Computed values

At the r2SCAN meta-GGA level, La2CrAlO6 (space group P4/mmm) (remark: not the ground state) shows an orientationally averaged effective hole mass (harmonic average) of 1.762 mₑ, a VRH shear modulus G of 131.9 GPa, a Hill Young's modulus E_H of 326.6 GPa, an elastic tensor component C11 of 385.3 GPa, an elastic tensor component C12 of 124.9 GPa and an elastic tensor component C13 of 114.1 GPa.

At the optB88-vdW level, Zr2CoNiPb2 (space group P-4m2) shows an electronic density of states near the Fermi level (within about 0.2 eV) of 0.981 states/eV per atom, a near-E_F spin polarization of -42.14 % and a largest atomic spin magnetic moment of 0.558 μB.

According to GGA-PBEsol, MnGaNO (space group Pca2_1) (remark: not the ground state) has a total magnetic moment per atom of 1.25 μ_B/atom.

According to vdW-DF, Zr2CoZn (space group P4/mmm) (remark: not the ground state; doubtful) has an electronic density of states near the Fermi level (within about 0.2 eV) of 0.814 states/eV per atom and an average Fermi velocity of 3.038 10⁵ m/s.

According to r2SCAN meta-GGA, Ru2Pt2PdMn2Ni (space group C2/m) (at the lattice parameters of Fe2Pt2PdMn2Ni) has a mean distance to the closest neighbouring atom of 2.659 Å and a mean bond length between the Ru site and its 12 nearest neighbours of 2.707 Å.

At the HSE06+D3(BJ) level, C18H8N4S2 (space group C2/m) (pressure: 1 GPa) shows a calculated bandgap of 1.49 eV.

At the PBEsol+DMFT level, CaRhAs (space group P4_2/mmc) shows a calculated bandgap of 0.00 eV.

In the lab, PbS (phase not stated) shows a band gap of 0.41 eV (direct, bulk). According to rev-vdW-DF2, PbS (space group I4/mmm) has a calculated bandgap of 0.39 eV.

At the DFT-LDA level, ZrMoSi2C4 (space group P3m1) shows a volume of 12.2 Å³/atom.

At the r2SCAN meta-GGA level, ZrNiCuIn (space group F-43m) shows an E_form of -0.39 eV atom⁻¹.

According to PET-OMAD-S (machine-learned potential), Pb3HgSe4 (space group P1) has a volume of 27.8 Å³/atom.

According to GGA-PBEsol, Nb2MnAu9 (space group P4/mmm) has a near-E_F spin polarization of -12.52 % and a largest atomic spin magnetic moment of 4.256 μB.

At the r2SCAN+SOC level, Ag2Sn (space group Cmcm) (on the lattice of Ag2Al) shows a calculated bandgap of 0.00 eV.

According to HSE06 hybrid DFT, Cd3ZnSTeSe2 (space group Amm2) has a calculated bandgap of 0.91 eV.

At the r2SCAN+D3(BJ) level, CuAlTe2 (space group Pm) shows an orientationally averaged effective hole mass (harmonic average) of 0.349 mₑ, a VRH shear modulus G of 10.57 GPa, a Hill Young's modulus E_H of 27.72 GPa and a Poisson's ratio from the Hill-averaged bulk and shear moduli of 0.312.

According to WC, Cd2PbSe2Te (space group P3m1) (remark: doubtful: it includes the strain energy of another functional's geometry) has an E_form of -0.32 eV atom⁻¹.

At the r2SCAN meta-GGA level, CsRbSn2O3 (space group R-3m) shows an E_form of -1.59 eV atom⁻¹.

According to PET-OMat-S+D3(BJ) (machine-learned potential), Cd3Hg3SSe5 (space group P3m1) has a lowest q = 0 optical phonon frequency ν_opt (minus sign if imaginary) of 16.29 1/cm.

According to GGA-PBEsol, HfWO5 (space group C2/m) (Cm atomic arrangement with 71% mixed pairs) has an E_form of -2.74 eV atom⁻¹.

According to MACE-MPA-0 (machine-learned potential), MnGeF6 (space group P-1) has a bulk elastic modulus of 35 GPa.

According to r2SCAN+rVV10, Ca4TiSiO8 (space group Cmmm) (remark: doubtful: it includes the strain energy of another functional's geometry) has an E_form of -3.37 eV atom⁻¹.

According to GGA-PBEsol, Gd4BiSbS4 (space group P4/mmm) has an electronic density of states near the Fermi level (within about 0.2 eV) of 0.563 states/eV per atom, a near-E_F spin polarization of 0.23 % and a largest atomic spin magnetic moment of 6.906 μB.

At the GW (G0W0@HSE06) level, C2H4N4 (space group P21/c) (at 1.5 GPa) shows a calculated smallest direct gap of 8.171 eV.

According to HSE06 hybrid DFT, CsNa2As (space group Fm-3m) has a volume of 28.8 Å³/atom.